Calculated properties

Q: What does r2SCAN+rVV10 give for C2/m CuNbO3(110) on F-43m GaSb(110)?
A: The work of separation is 0.700 J/m², the shortest distance across is 1.93 Å and the interface dipole is 0.616 eV.

Q: What does r2SCAN+rVV10 give for a Sb (01-15)/SrS (100) junction (remark: this method failed a lab check: work of separation)?
A: The work of separation is 0.316 J/m².

Task: estimate the r2SCAN+rVV10 result for a Ti2AlN (0001)/MgCu2 (111) junction.
Answer: work of separation 4.48 J/m², shortest distance across 2.59 Å and contact potential 0.466 eV

Task: estimate the r2SCAN+rVV10 result for a V3B2 (201)/Ag (110) junction.
Answer: work of separation 2.62 J/m², shortest distance across 2.24 Å and contact potential 0.367 eV

Task: estimate the r2SCAN+rVV10 result for P21/m ZrSe3(001) on C2/m Al2O3(100).
Answer: work of separation 0.329 J/m², shortest distance across 3.25 Å and interface dipole -0.193 eV

Task: estimate the r2SCAN+rVV10 result for Cmcm ZrTe5(010) on Fddd TiSi2(111).
Answer: work of separation 0.355 J/m², shortest distance across 2.50 Å and contact potential -0.148 eV

Q: What does r2SCAN+rVV10 give for a Nb3Pt (100)/B6O (01-12) junction (remark: this method failed a lab check: work of separation)?
A: The work of separation is 4.44 J/m².

Q: What does r2SCAN+rVV10 give for a NbSe3 (10-1)/tetragonal HfO2 (100) junction (remark: this method failed a lab check: work of separation)?
A: The work of separation is 0.483 J/m².

Task: estimate the r2SCAN+rVV10 result for P63/mmc Be(10-10) on I-42d CuBS2(110) (remark: this method failed a lab check: work of separation).
Answer: work of separation 1.10 J/m²

Task: estimate the r2SCAN+rVV10 result for a GaP (110)/Na2O (110) junction.
Answer: work of separation 1.60 J/m², shortest distance across 1.97 Å and interface dipole 3.43 eV

Task: estimate the r2SCAN+rVV10 result for a BaMg2Sb2 (0001)/SrF2 (111) junction, lattice match 3.
Answer: work of separation 0.588 J/m², shortest distance across 1.94 Å and interface dipole 1.04 eV

Q: What does r2SCAN+rVV10 give for a Cr2AlC (0001)/RbTmO2 (0001) junction, lattice match 3 (remark: this method failed a lab check: work of separation)?
A: The work of separation is 0.416 J/m².

Q: What does r2SCAN+rVV10 give for a MgBr2 (0001)/hexagonal BN (0001) junction?
A: The work of separation is 0.254 J/m², the shortest distance across is 3.42 Å and the interface dipole is 0.129 eV.

Task: estimate the r2SCAN+rVV10 result for F-43m LiZnN(110) on P42/mnm GeO2(110), fit 2.
Answer: work of separation 0.772 J/m², shortest distance across 1.83 Å and interface dipole -1.23 eV

Q: What does r2SCAN+rVV10 give for a Ti2AlN (10-10)/PtCoO2 (01-12) junction?
A: The work of separation is 2.32 J/m², the shortest distance across is 1.96 Å and the contact potential is -0.976 eV.

Task: estimate the r2SCAN+rVV10 result for a β-W (100)/MgCu2 (100) junction.
Answer: work of separation 4.60 J/m², shortest distance across 2.53 Å and contact potential 0.0498 eV